Computed values

According to RPA@PBEsol//r2SCAN+rVV10, MeNH2 adsorbed on α-cristobalite SiO2(101) with 2.4 OSiMe3 and 2.4 OH per nm² (non-dissociative adsorption, θ = 0.61 nm⁻²) (remark: not checked against measurements; distant slab atoms move, so it may depend on the cell's size; one of several forms of this termination) has an energy of adsorption, negative when adsorption is favorable of -0.63 eV.
According to rev-vdW-DF2, N/Ti-terminated TiN(100) with adsorbed NHNH (remark: this method missed its lab check) has an Ead (negative = bound) of -2.04 eV and an E_f (vs. NH₃(g), H₂(g)) of 1.21 eV.
According to r2SCAN+rVV10//rev-vdW-DF2, iPr-dad adsorbed on Al/Co-terminated CoAl(110) (iPr-dad: 1,4-diisopropyl-1,4-diazabutadiene) (remark: the same calculation in rev-vdW-DF2 missed its lab check; the slab's lower magnetic state isn't used) has an Ead (negative = bound) of -3.58 eV and a formation energy w.r.t. CH₄(g) + NH₃(g) + H₂(g) of 5.82 eV.
At the ωB97M-V//r2SCAN+rVV10 level, GeCl4 adsorbed on fluorinated α-Al2O3(0001), with 15.3 bridging F per nm² (coverage 0.73 per nm², intact) (remark: not checked against measurements) shows an energy of adsorption, negative when adsorption is favorable of -0.37 eV.
According to rev-vdW-DF2, Ru(CO)₄ on Al-terminated RuAl(100) with 3.7 preadsorbed C₂H₅ per nm² (surface cell area 1.07 nm²) (remark: this method missed its lab check on clean surfaces; it may split as it lands) has an Ead (negative = bound) of -2.33 eV and a change in adsorbate binding energy from the clean surface (positive = weakened, negative = strengthened) of 0.74 eV.
According to RPBE//rev-vdW-DF2, cyclo[C(C(CH2)(CH3))CHCHC(CH3)CHCH] adsorbed on Ru(10-15) (remark: the same calculation in rev-vdW-DF2 missed its lab check) has an Ead (negative = bound) of -1.70 eV and an E_f (vs. CH₄(g), H₂(g)) of 9.55 eV.
According to r2SCAN+rVV10, WOCl₄ adsorbate on a clean TiO₂(101) substrate (anatase phase) (non-dissociative adsorption, θ = 0.86 nm⁻²) (remark: not checked against measurements; partly dissociated, with a bond stretched by over 18%; at best metastable, as a reacted form is lower in r2SCAN+rVV10) has an energy of adsorption, negative when adsorption is favorable of -1.76 eV.
According to r2SCAN+rVV10, MgCp2 adsorbed on bare bixbyite In2O3(111) (non-dissociative adsorption, θ = 0.56 nm⁻²) (remark: not checked against measurements; partly dissociated, with a bond stretched by over 18%) has an energy of adsorption, negative when adsorption is favorable of -1.98 eV.
At the RPBE-D3//r2SCAN+rVV10 level, HfCp(NMe2)3 adsorbed on bare Ge(100), with buckled dimers (p(2×2)) (non-dissociative adsorption, θ = 0.78 nm⁻²) (remark: the same calculation in r2SCAN+rVV10 missed its lab check; partly dissociated, with a bond stretched by over 18%) shows an energy of adsorption, negative when adsorption is favorable of -1.16 eV.
According to HSE06-D3//r2SCAN+rVV10, SiH₄ on fluorinated monoclinic HfO₂(001) with F_br at 7.6 nm⁻² (non-dissociative adsorption, θ = 0.95 nm⁻²) (remark: not checked against measurements; one of several forms of this termination; the surface is metastable, as it has a lower form) has an energy of adsorption, negative when adsorption is favorable of -0.49 eV.
According to r2SCAN+rVV10//rev-vdW-DF2, HBr adsorbed on Al-terminated Al3Ta(110) (remark: the same calculation in rev-vdW-DF2 missed its lab check) has an Ead (negative = bound) of -0.30 eV.
According to HSE06-D3//r2SCAN+rVV10, MeCHO adsorbed on β-Si3N4(0001) with 6.0 F and 6.0 NH per nm² (non-dissociative adsorption, θ = 0.67 nm⁻²) (remark: not checked against measurements) has an energy of adsorption, negative when adsorption is favorable of -0.48 eV.
According to rev-vdW-DF2, CH3CH2OH adsorbed on Rh(111) (remark: this method missed its lab check) has an Ead (negative = bound) of -0.75 eV and a formation energy w.r.t. CH₄(g) + H₂O(g) + H₂(g) of 0.91 eV.
According to rev-vdW-DF2//r2SCAN+rVV10, SiMe4 adsorbed on bare amorphous InGaZnO4 (non-dissociative adsorption, θ = 0.86 nm⁻²) (remark: not checked against measurements; one small patch, and a learned potential made the glass) has an energy of adsorption, negative when adsorption is favorable of -0.62 eV.
At the rev-vdW-DF2 level, Cl adatom on Ir(111) precovered with 6.8 Cl atoms per nm² (surface cell area 1.03 nm²) (remark: this method missed its lab check on clean surfaces) shows an Ead (negative = bound) of -2.97 eV and a change in adsorbate binding energy from the clean surface (positive = weakened, negative = strengthened) of 0.26 eV.
At the r2SCAN+rVV10 level, H2O adsorbed on Si(100)-(2×1), with one H on each dimer atom (coverage 0.85 per nm², intact) (remark: not checked against measurements) shows an energy of adsorption, negative when adsorption is favorable of -0.25 eV.
At the ωB97M-V//r2SCAN+rVV10 level, GeH₄ on the pristine bixbyite Y₂O₃ (111) surface (non-dissociative adsorption, θ = 0.52 nm⁻²) (remark: not checked against measurements) shows an energy of adsorption, negative when adsorption is favorable of -0.47 eV.
According to RPBE//rev-vdW-DF2, SiCl3N(C(CH3)(NCH(CH3)2))(CH(CH3)2) adsorbed on Si-terminated NiSi2(111) (remark: the same calculation in rev-vdW-DF2 missed its lab check; a lower, chelated state may have been missed) has an Ead (negative = bound) of 0.92 eV and an E_f vs. CH₄(g), NH₃(g), SiH₄(g), HCl(g) and H₂(g) of 7.05 eV.
According to r2SCAN+rVV10//rev-vdW-DF2, SiF₃CH₃/RhSi(011) (MnP-type, Si-terminated, axes b < a < c) (remark: the same calculation in rev-vdW-DF2 missed its lab check) has an Ead (negative = bound) of -0.39 eV and a ΔE_form (ref. CH₄(g), SiH₄(g), HF(g), H₂(g)) of -4.50 eV.
At the rev-vdW-DF2 level, O₂ on a distorted clean cubic TaN(100) surface (non-dissociative adsorption, θ = 0.65 nm⁻²) (remark: the same calculation in r2SCAN+rVV10 missed its lab check; the thin slab distorts; the surface is metastable, as it has a lower form; at best metastable, as a reacted form is lower in r2SCAN+rVV10) shows an energy of adsorption, negative when adsorption is favorable of -3.92 eV.
According to RPBE//rev-vdW-DF2, Si2H6 adsorbed on Si-terminated C54-TiSi2(111) precovered with 4.4 CH3CH(CH3)O per nm² (1.36 nm² cell) (remark: the same calculation in rev-vdW-DF2 missed its lab check on clean surfaces; the surface itself rearranges; the layer rearranges into a lower form than its reference; an adsorbed state may be short-lived; the search may have missed a lower arrangement of the layer) has an Ead (negative = bound) of 0.14 eV.
At the HSE06-D3//r2SCAN+rVV10 level, SiHMe3 adsorbed on bare monoclinic ZrO2(-111) (non-dissociative adsorption, θ = 0.75 nm⁻²) (remark: not checked against measurements; at best metastable, as a reacted form is lower in r2SCAN+rVV10) shows an energy of adsorption, negative when adsorption is favorable of -1.03 eV.
According to ωB97M-V//r2SCAN+rVV10, C₂H₄ at the H-terminated 4H-SiC(0001) surface, one H atom per topmost Si (non-dissociative adsorption, θ = 1.02 nm⁻²) (remark: not checked against measurements) has an energy of adsorption, negative when adsorption is favorable of -0.17 eV.
At the rev-vdW-DF2 level, AlCpI2 adsorbed on Al/Rh-terminated RhAl(110) (remark: this method missed its lab check; some starts fell apart, so it may be short-lived) shows an Ead (negative = bound) of -3.17 eV and an E_form using solid Al and CH₄, HI and H₂ gases as references of 0.71 eV.
According to RPBE//rev-vdW-DF2, SiF2 adsorbed on Si/Ti-terminated Ti5Si3(0001) (remark: the same calculation in rev-vdW-DF2 missed its lab check; the program warned about an electronic state) has an Ead (negative = bound) of -1.95 eV and a formation energy w.r.t. HF(g) + SiH₄(g) + H₂(g) of -2.83 eV.
At the r2SCAN+rVV10//rev-vdW-DF2 level, SiO adsorbed on Ni/Si-terminated NiSi(111) (remark: the same calculation in rev-vdW-DF2 missed its lab check) shows an Ead (negative = bound) of -3.84 eV and a formation energy w.r.t. H₂O(g) + SiH₄(g) + H₂(g) of -2.09 eV.
At the rev-vdW-DF2 level, Ni(CO)4 adsorbed on Al/Ni-terminated NiAl(110) precovered with 4.3 CO per nm² (0.94 nm² cell) (remark: this method missed its lab check on clean surfaces; an adsorbed state may be short-lived; it may split as it lands) shows an Ead (negative = bound) of -0.43 eV and a change in adsorbate binding energy from the clean surface (positive = weakened, negative = strengthened) of 0.12 eV.
At the RPBE//rev-vdW-DF2 level, SiH₃I adsorbed on the Si-terminated HfSi(210) surface (b < c < a) (remark: the same calculation in rev-vdW-DF2 missed its lab check; some starts fell apart, so it may be short-lived) shows an Ead (negative = bound) of -0.97 eV and a formation energy w.r.t. SiH₄(g) + HI(g) + H₂(g) of -1.58 eV.
At the rev-vdW-DF2 level, Si₂H₆ adsorbed on Mo(110) with an O precoverage of 10.7 nm⁻² (surface cell area 1.12 nm²) (remark: this method missed its lab check on clean surfaces; the layer rearranges into a higher form than its reference, and a lower one may exist; an adsorbate has partly split; an adsorbed state may be short-lived; it may split as it lands; the layer has a lower arrangement that the search missed) shows an Ead (negative = bound) of -1.10 eV.
According to RPBE//rev-vdW-DF2, WOI adsorbed on the Si-terminated (112) surface of tetragonal WSi₂ (remark: the same calculation in rev-vdW-DF2 missed its lab check) has an Ead (negative = bound) of -5.05 eV and an E_form using solid W and HI, H₂O and H₂ gases as references of -1.66 eV.
According to rev-vdW-DF2//r2SCAN+rVV10, BuPO3H2 adsorbed on bare monoclinic WO3(001) (non-dissociative adsorption, θ = 0.92 nm⁻²) (remark: not checked against measurements) has an energy of adsorption, negative when adsorption is favorable of -2.12 eV.
According to optB88-vdW//rev-vdW-DF2, C₆H₆ on the (110) surface of tungsten (remark: the same calculation in rev-vdW-DF2 missed its lab check) has an Ead (negative = bound) of -2.29 eV and an E_f (vs. CH₄(g), H₂(g)) of 3.99 eV.